Al(111) surface carrying 1.2 adsorbed chlorine atoms per nm², with no termination before adsorption, reaction 1/2 Cl2(g) → Cl(surface), cell area 0.83 nm² / rev-vdW-DF2//r²SCAN+rVV10 (remark: r2SCAN+rVV10 missed its lab check) / coverage-averaged reaction energy, 0 → this coverage: -2.14 eV
gaseous ZnCl2(PMe3), name: dichloro(trimethylphosphine)zinc / PBE0-D3(BJ)//ωB97X-D3(BJ) (remark: not checked against measurements) / vertical ionization energy: 9.10 eV / ionization energy (adiabatic, cation in loosely held pieces): 8.41 eV / EA_adiab: 0.39 eV / anion VDE: 1.59 eV